Relaxed structures from a DFT study of interstitial Cl in InAlP2 (P-4m2)

They can include metastable forms and reference structures, such as a clean host or a free molecule. Learned potentials proposed many of the starting structures, and made any amorphous part.

A periodic cell (Al12ClIn12P24, net moment 1 μB), relaxed in HSE06:
49
Lattice="-4.0164 -8.0328 -5.6938 4.0164 -8.0328 5.6938 -8.0328 4.0164 5.6938" pbc="T T T"
Al -6.247 -6.025 -2.84
P -2.138 -11.959 -1.757
P -5.971 -8.016 -1.555
P -6.008 -4.024 -1.568
P -1.884 -8.047 -1.477
P -1.904 -3.998 -1.481
In -7.953 -8.012 0.033
In -3.956 -8.005 -0.007
In -7.986 -3.985 0.033
In -3.979 -4.038 -0.015
P -1.198 -14.052 0.788
Cl -10.691 -2.046 1.414
P -0.041 -10.161 1.507
P -4.022 -10.04 1.518
P 0.004 -6.024 1.522
P -3.838 -1.997 1.5
P 0.063 -1.887 1.502
P -7.953 -5.998 1.558
P -3.985 -6.02 1.551
P -7.627 -2.002 1.588
Al -2.028 -10.056 2.821
Al -1.983 -6.026 2.842
Al -9.992 -5.916 2.765
Al -1.9 -1.987 2.836
Al -6.009 -10.043 2.853
Al -5.964 -6.023 2.878
Al -5.728 -2.002 2.905
Al -9.41 -2.004 3.132
P 1.863 -8.12 3.939
P -2.022 -8.045 4.114
P -1.988 -4.007 4.118
P -6.017 -12.035 4.172
P -6.007 -8.045 4.164
P -5.948 -4.021 4.179
P -5.941 0.01 4.187
In 3.849 -8.106 5.466
In -8.187 -7.96 5.463
In -3.984 -8.063 5.722
In -0.007 -8.02 5.659
In -3.954 -4.022 5.718
In 0.011 -4.024 5.668
In -7.932 -4.076 5.765
In -7.934 0.055 5.758
P -4.055 -6.043 7.237
P -0.197 -6.025 7.225
P -3.991 -2.003 7.249
Al -6.075 -6.132 8.453
Al -6.036 -2.008 8.488
Al -2.105 -6.023 8.582

A periodic cell (Al12ClIn12P24, net moment 1 μB), relaxed in DD-RSH-CAM:
49
Lattice="-4.0164 -8.0328 -5.6938 4.0164 -8.0328 5.6938 -8.0328 4.0164 5.6938" pbc="T T T"
Al -6.25 -6.025 -2.835
P -2.135 -11.959 -1.764
P -5.971 -8.017 -1.558
P -6.008 -4.024 -1.572
P -1.886 -8.045 -1.487
P -1.907 -3.999 -1.49
In -7.953 -8.012 0.034
In -3.956 -8.004 -0.006
In -7.987 -3.983 0.034
In -3.979 -4.038 -0.015
P -1.216 -14.052 0.789
Cl -10.694 -2.044 1.405
P -0.043 -10.162 1.511
P -4.021 -10.04 1.523
P 0.004 -6.024 1.527
P -3.834 -1.997 1.505
P 0.065 -1.886 1.507
P -7.951 -5.997 1.563
P -3.983 -6.021 1.557
P -7.625 -2.001 1.593
Al -2.028 -10.055 2.822
Al -1.981 -6.026 2.844
Al -9.99 -5.916 2.763
Al -1.897 -1.988 2.837
Al -6.008 -10.044 2.853
Al -5.962 -6.023 2.878
Al -5.725 -2.001 2.906
Al -9.417 -2.004 3.121
P 1.865 -8.12 3.933
P -2.019 -8.045 4.11
P -1.984 -4.007 4.114
P -6.016 -12.034 4.167
P -6.005 -8.046 4.158
P -5.947 -4.021 4.174
P -5.942 0.01 4.183
In 3.851 -8.102 5.469
In -8.185 -7.963 5.465
In -3.982 -8.063 5.721
In -0.003 -8.018 5.661
In -3.952 -4.022 5.718
In 0.017 -4.026 5.67
In -7.933 -4.076 5.764
In -7.936 0.055 5.757
P -4.057 -6.043 7.242
P -0.2 -6.026 7.234
P -3.99 -2.003 7.255
Al -6.077 -6.132 8.452
Al -6.035 -2.008 8.489
Al -2.11 -6.023 8.584
